DFT results

crystal	symmetry	functional	result
iron titanium telluride (FeTiTe3)	P21/m	r2SCAN+rVV10	compression modulus 25 GPa
La2GeN	Cmcm	r2SCAN meta-GGA	modulus of the nitrogen nuclear quadrupole coupling e²Qq/h 2.27 MHz; maximum nitrogen nuclear quadrupole resonance (NQR) frequency 1.73 MHz
Sr-Pt-Al compound Sr3Pt4Al4	Cmcm	r2SCAN meta-GGA	ρλ figure of merit along the worst transport axis 31.0 ×10⁻¹⁶ Ω m²
thorium nickel silicide (ThNiSi3)	Cmmm	r2SCAN meta-GGA	silicon 3p occupation number per atom 2.7; band center ε_3p − EF of occupied Si states -3.93 eV